rev-vdW-DF2 gives the band of the C-C stretch of CH3 bonded to C (mixed with the rock of CH3 bonded to C; skeletal bend at S bonded to C and three W; one mode per cell) at the reacting site after the step EtSH → SEt* + H* (EtSH dissociates at a bond to H) on clean W(110) (simulation cell of 1.1 nm²) (remark: not checked against measurements; the product may have lower forms) an infrared intensity (per cell, field normal to the surface) of 0.8 km/mol. DD-PBE0 on HSE06 geometries predicts that the boron–vacancy complex (B_N–Vac_N) in hexagonal boron nitride (S = 1/2 center of roughly Cs symmetry in charge state 0, lattice constants from experiment) has a net spin on all the B atoms of 0.83 electrons and a net spin on all the N atoms of 0.16 electrons. r²SCAN+rVV10 predicts that a bilayer of BiTeI (Te-Bi-I from the bottom) on BiTeI (I-Bi-Te from the bottom) sliding from AcB CbA to AcB AcB stacking (sites lettered from the bottom, anions in capitals) (remark: not checked against measurements) has a peak interlayer shear stress (out of AcB AcB stacking) of 385 MPa. optB86b-vdW on r²SCAN geometries gives Au on Zr's site in ZrC (space group Fm-3m) (rich limits set by the pure elements or spontaneous vacancies, ignoring other compounds) (remark: not checked against measurements) a solution energy (Zr-rich, Au from bulk Au) of 6.10 eV and a solution energy (C-rich, Au from bulk Au) of 4.92 eV. r²SCAN+rVV10 gives the reaction Se-Se + H2 → Se-H + H-Se of one molecule with one Se-Se bond in As2Se3 in the amorphous state (at one 2.37 Å bond picked for a low product, with the attacked Se bonded to 1 Se and 1 As, and the leaving Se to 1 Se and 1 As at an angle of 97° to the bond) (remark: a learned potential made the glass) a theoretical gap of the cell at Γ (before the molecule comes) of 1.40 eV, a theoretical gap of the cell at Γ (with the molecule beside it, before it reacts) of 1.38 eV, a theoretical gap of the cell at Γ (at the transition state) of 1.12 eV and a theoretical gap of the cell at Γ (in the product) of 1.36 eV. harmonic transition-state theory on rev-vdW-DF2 predicts that the reaction Al(N(CH3)2)(acac)* → Al(acac)* + N(CH3)2* on Al/Cu-terminated θ-CuAl2(101) (acac: acetylacetonate) (remark: this method missed its lab check on barriers) has a log10 of the forward rate constant in s⁻¹ (200 °C) of 4.8, a log10 of the forward rate constant in s⁻¹ (300 °C) of 6.6, a log10 of the forward rate constant in s⁻¹ (400 °C) of 7.9 and a log10 of the backward rate constant in s⁻¹ (300 °C, per site at unit coverages) of 11.0. HSE gives missing O atom with 2 H atoms added, near the boundary of amorphous La2O3 on amorphous SiO2 (in the amorphous La2O3, 0.5 Å away from interface 1) (remark: one site in one model) a net spin moment (charge state +1) of 1 μB and a largest Hirshfeld spin of one atom, on La (charge state +1) of 0.37 μB. RPBE on rescaled r²SCAN geometries predicts that a free-standing (112) nanofilm (thickness 2.97 nm) of titanium trialuminide (Al3Ti) (space group I4/mmm) (D022 structure, 13 atomic planes, 300 K, transport direction [1-10]) (remark: not checked against measurements; functionals differ widely on its moments) has a ballistic conductance per width (Fermi level shifted by -0.2 eV) of 13.9 G₀/nm, a ballistic conductance per width (Fermi level shifted by -0.1 eV) of 12.4 G₀/nm, a ballistic conductance per width (Fermi level shifted by +0.1 eV) of 11.1 G₀/nm and a ballistic conductance per width (Fermi level shifted by +0.2 eV) of 11.2 G₀/nm. r²SCAN+rVV10 on rev-vdW-DF2 geometries gives an ordered monolayer of the phosphonic acid C7H9O3P (R-PO(OH)2 → RPO3H* + ½ H2, R = benzyl) on clean Pt(111) (remark: this kind of calculation missed its lab check; at one density or more, includes a rearrangement of the surface) a packing density with the lowest energy per molecule (out of 3.75, 4.28 and 5) of 3.75 molecules/nm². harmonic transition-state theory on RPBE//rev-vdW-DF2 predicts that decomposition of RuCl2* to RuCl* + Cl* on Ru/Si-terminated RuSi(110) in the CsCl structure type, preloaded with 14.4 Si/nm² (A = 0.97 nm²) (remark: the surface itself rearranges; an adsorbed state may be short-lived; the saddle has no imaginary mode on a rigid slab; a lower path, on which other bonds change too, may exist) has a log10 of the forward rate constant in s⁻¹ (200 °C) of 6.6, a log10 of the forward rate constant in s⁻¹ (300 °C) of 7.6 and a log10 of the forward rate constant in s⁻¹ (400 °C) of 8.4. rev-vdW-DF2 gives the reaction Ir(MeCp)(cod)* + O* → Ir(cyclo[C(CH2)CHCHCHCH])(cod)* + OH* on Ir(111) precovered with 5.0 O per nm² (1.61 nm² cell, cod: 1,5-cyclooctadiene) (remark: this method missed its lab check on clean surfaces' barriers; the clean surface's cell may differ in width) an energy of the transition state less that on the clean surface, both relative to the gas of 0.42 eV. r²SCAN + one-dimensional multiphonon theory with HSE06 coupling predicts that the silicon–tungsten complex (Si_Hf–W_Hf) in baddeleyite-type hafnium oxide (net magnetization 1 μB (q = -1), 2 μB (q = -2), metastable geometry for q = -1) (remark: may be a broken-symmetry spin state; the carrier changes its orbital on the way; other routes probably dominate; such values missed their lab check badly, and real capture can be far faster) has a direct multiphonon capture cross-section at 300 K (electron capture at charge -1) of 1.2e-20 cm². ωB97M-V/C-PCM//B3LYP-D4 with no outer waters predicts that the reaction of [Pt(OH)4(H2O)2] with C2H8N2 in water to give [Pt(C2H8N2)(OH)4] and 2 H2O (ligand, in any protonation state: ethylenediamine) (remark: not checked against measurements, and ωB97M-V/SMD's mean absolute error on binding constants is 9.3 log units) has a log10 of the equilibrium constant at 25 °C of 30.5. GGA-PBEsol predicts that Ni3Sn4 (space group C2/m) (Ni3Sn4-type structure, axes b < c < a, β = 105°, in shear on (010) along [001], other stresses relaxed) has a true shear stress (at 21% shear strain) of 8.32 GPa, a true shear stress (at 22.8% shear strain) of 8.23 GPa and a true shear stress (at 24.5% shear strain) of 7.94 GPa. rev-vdW-DF2 gives the band of the antisymmetric deformation of CH3 bonded to Si (4 modes per cell) at the reacting site after the step O-H* + SiMe3(OEt) → O-SiMe2(OEt)* + CH4 on α-cristobalite SiO2(101) surface with 4.9 single silanol groups per nm² (simulation cell of 1.6 nm²) (remark: such values missed their lab check in r2SCAN+rVV10; the product may have lower forms) a harmonic wavenumber (intensity-weighted mean) of 1405 cm-1. B3LYP-D4/C-PCM gives the first transition state in the aqueous cleavage of the Si-O bond of Si(OH)3-OAs(OH)2 (a cluster model of arsenic-doped oxide) by F⁻ with NH4⁺ (3 further explicit waters, etchant at 1 mol/L, its parts already together, associative path; at this point: Si-F forms) a Si-O distance (bond to the leaving group) of 1.638 Å, a magnitude of the imaginary frequency of 164 cm-1, a Si-F distance (forming bond) of 2.123 Å and an angle between the forming bond and the bond to the leaving group of 86 degrees. r²SCAN with HSE06 band edges predicts that a copper interstitial defect in ordered Mg0.5Zn0.5O (space group Pmc2_1) (chemically ordered alloy) (remark: a lower state may be missing; less sure for a partly filled d or f shell; an unsure finite-size correction; the host's gap may be too narrow) has a transition level above valence band (+2/+1) of 0.87 eV and a transition level below conduction band (+2/+1) of 3.00 eV. r²SCAN-D4//ωB97X-D3(BJ) predicts that the gas-phase protolysis PtF6 + CH3SH → Pt(CH3S)F5 + HF (remark: the same calculation in ωB97M-V missed its lab check on activation energies; one step's saddle wasn't found in DFT; strong spin-orbit coupling is left out) has a transition-state enthalpy at 298 K (relative to the separated reactants, triplet path, step 2 of 2) of -124.4 kJ/mol. r²SCAN predicts that vacancy-mediated hafnium diffusion in trinickel silicide (Ni3Si) (space group Pm-3m) (starting from Hf_Ni + V_Ni, lowest-energy pair with Hf moved to the Si site) (remark: this method missed its lab check; an upper bound) has an activation energy of diffusion at a fixed vacancy concentration of 0.73 eV. r²SCAN gives beryllium incorporated on the titanium sublattice in tetragonal barium titanate (remark: the perfect host is probably unstable at 0 K; this charge state isn't settled) a distance from the Be atom to its nearest neighbour, O (charge +2) of 1.62 Å, a displacement of the Be atom from the lattice site (charge +2) of 0.93 Å, a distance from the Be atom to its nearest neighbour, O (charge +1) of 1.63 Å, a displacement of the Be atom from the lattice site (charge +1) of 0.75 Å, a distance from the Be atom to its nearest neighbour, O (charge -2) of 1.61 Å and a displacement of the Be atom from the lattice site (charge -2) of 0.79 Å. r²SCAN+rVV10 gives a gain peak (mostly the umbrella of CH3 bonded to Si) in the infrared difference spectrum (after less before, reacting groups only, field normal to the surface, 20 cm-1 line width) of the step SiH3CH3(g) → SiH3* + CH3* (at two bonded surface atoms (bare Si and bare Si)) on otherwise H-saturated Si(110) surface (simulation cell of 1.3 nm²) (remark: the product may have lower forms) a harmonic wavenumber of 1249 cm-1. optB88-vdW//rev-vdW-DF2 gives the reaction IrF* → Ir* + F* on Al/Ir-terminated IrAl(110) precovered with 15.6 Al per nm² (1.02 nm² cell) (remark: the same calculation in rev-vdW-DF2 missed its lab check on clean surfaces' barriers; the surface itself rearranges; no saddle, as the path falls straight to the products) an energy of the proposed path's top above the separately adsorbed products of 1.05 eV. r²SCAN molecular dynamics predicts that a recoiling Sb atom in AlSb (space group F-43m) (bonded to 4 Al, 144-atom cell at 0 K, kicked along [0.32 -0.48 1], 26° from pointing at a bonded neighbour, on a line that passes 1.2 Å from the Al atom 2.4 Å ahead, one trajectory after a recoil of 14.3 eV) has a distance of the struck atom from its site (at 7.58 fs) of 0.36 Å, a distance of the struck atom from its site (at 10 fs) of 0.47 Å, a distance of the struck atom from its site (at 15.01 fs) of 0.69 Å, a distance of the struck atom from its site (at 23.33 fs) of 1.02 Å, a distance of the struck atom from its site (at 35.27 fs) of 1.41 Å and a distance of the struck atom from its site (at 50.4 fs) of 1.83 Å. r²SCAN+rVV10 predicts that the antipolar Pbca phase of Hf0.5Zr0.5O2 with Si and Ce substituted on 6.25% and 6.25% of the cation sites, respectively (σ = 0, single SQS configuration, Hf14Zr14Si2Ce2O64) (remark: not checked against measurements) has a shortest edge of the pseudocubic cell of 5.032 Å, a middle edge of the pseudocubic cell of 5.092 Å and a longest edge of the pseudocubic cell of 5.239 Å.